Simulation summary

HgAuAg (P3m1, #156) was studied in r²SCAN+rVV10, where its formation energy equals 0.02 eV/atom.
Within r²SCAN, Ga$_2$AgSi$_2$AsP$_4$ (C2, #5) is found to have a formation energy of -0.25 eV/atom.
Ni$_2$Bi$_2$O$_7$ (R$\bar{3}$m, #166) was studied in r²SCAN+U, where its formation energy equals -0.92 eV/atom.
Within r²SCAN, MnSi$_6$C$_5$N$_2$ (Cmc2$_1$, #36) is found to have a formation energy of -0.49 eV/atom.
Within r²SCAN, LiCu2Mn6Te9 (P3m1) is found to have a formation energy of -0.46 eV/atom.
Al$_2$Ga$_3$Ni$_8$Mn$_2$Si (P4mm, #99) was studied in r²SCAN, where its formation energy equals -0.46 eV/atom.
Within r²SCAN, WNbGeSi$_3$ (P4mm, #99) is found to have a formation energy of -0.29 eV/atom.
Within r²SCAN+rVV10, NaBi3S5 (C2/m) is found to have a formation energy of -0.62 eV/atom.
Within r²SCANh, Ti$_9$SiO$_{20}$ (I$\bar{4}$, #82) is found to have a formation energy of -3.30 eV/atom.
Within r²SCAN+rVV10, Tm$_2$Te$_3$ (Fddd, #70) is found to have a formation energy of -1.64 eV/atom.
W$_5$Nb$_3$Ti$_2$Si$_8$N$_{22}$ (P3m1, #156) was studied in r²SCAN, where its formation energy equals -1.15 eV/atom.
Sc2ZrN3 (P-3m1) was studied in r²SCAN, where its formation energy equals -2.13 eV/atom.
V$_{11}$Ti$_2$Ga$_{11}$O$_{48}$ (P1, #1) was studied in r²SCAN, where its formation energy equals -2.37 eV/atom.
Within r²SCAN, Ni$_6$SiO$_8$ (Fm$\bar{3}$m, #225) is found to have a formation energy of -1.53 eV/atom.
InZn$_2$AgTe$_4$ (I$\bar{4}$2m, #121) was studied in r²SCAN+rVV10, where its formation energy equals -0.42 eV/atom.
Within r²SCAN, Zn4PdO5 (P2/m) is found to have a formation energy of -1.36 eV/atom.
Sn$_5$SbAs$_4$ (R$\bar{3}$m, #166) was studied in r²SCAN, where its formation energy equals -0.02 eV/atom.
Sr$_3$Se$_8$ (P2$_1$/c, #14) was studied in r²SCAN+rVV10, where its formation energy equals -1.21 eV/atom.
Rh3PdIn4 (Im-3m) was studied in r²SCAN+rVV10, where its formation energy equals -0.53 eV/atom.
Within r²SCAN, AlVFe$_2$ (I$\bar{4}$m2, #119) is found to have a formation energy of -0.13 eV/atom.
columbite-type V$_2$ZnO$_6$ was studied in r²SCAN+U, where its formation energy equals -2.20 eV/atom.
SnTiB$_2$Se$_6$ (R$\bar{3}$, #148) was studied in optB88-vdW, where its formation energy equals -0.37 eV/atom.
CaIr2Si2 (I4/mmm) was studied in r²SCAN, where its formation energy equals -1.02 eV/atom.
AlZn$_2$CuTe$_4$ (I$\bar{4}$, #82) was studied in r²SCAN, where its formation energy equals -0.50 eV/atom.
Within r²SCAN, half-Heusler PbPtZr is found to have a formation energy of -0.89 eV/atom.
Within r²SCAN, MgS$_2$ (Pa$\bar{3}$, #205) is found to have a formation energy of -1.12 eV/atom.
Sn$_2$Au$_3$Sb (P6$_3$/mmc, #194) was studied in r²SCAN+rVV10, where its formation energy equals -0.08 eV/atom.
Within r²SCAN+rVV10, SnMgN$_2$ (Pmc2$_1$, #26) is found to have a formation energy of -0.56 eV/atom.
Sc$_3$SiSe$_2$ (P$\bar{3}$m1, #164) was studied in r²SCAN, where its formation energy equals -1.50 eV/atom.
Within r²SCAN+rVV10, PtAlSn (F-43m) is found to have a formation energy of -0.70 eV/atom.
BePt$_3$Th (P4mm, #99) was studied in PBEsol, where its formation energy equals -1.01 eV/atom.
Within r²SCAN, Ta3Ru2 (R-3m) is found to have a formation energy of -0.34 eV/atom.